DFT results

Compound; Symmetry; System; Theory; Result
AgAuY2O4; P-6m2; -; SevenNet-0 (machine-learned potential); E_form -2.28 eV/atom
ordered Mg₀.₅Zn₀.₅SiS₃; #1; 1 + 1 superlattice; DFT (PBEsol); θD^el 312.0 K
Cd2SeTe; P3m1; -; PBE+D3(BJ); mean atomic volume 31.7 Å³ per atom
TiMoSiGe; #187; 2 + 2 superlattice; PET-OMAD-S (machine-learned potential); "elastic constant C44 152.8 GPa; VRH Poisson's ratio 0.312; longitudinal acoustic velocity (polycrystalline average) 5.870 km/s; transverse wave speed cT in a polycrystalline solid 3.069 km/s; θD^el 412.9 K"
ZrTiSiGe; Pm; 1 + 1 superlattice; DFT (PBE); E_form -0.75 eV/atom
MnFeS₂O₈; #12; 1 + 1 superlattice; PBE+U; mean atomic volume 12.0 Å³ per atom
tungsten disulfide (WS₂); -; free-standing 2D crystal, two layers, turned 180°, S over a hollow; PBE+D3(BJ); theoretical Eg 1.45 eV
ordered SnS₀.₅Se₀.₅; #166; -; DFT-LDA; mean atomic volume 24.3 Å³ per atom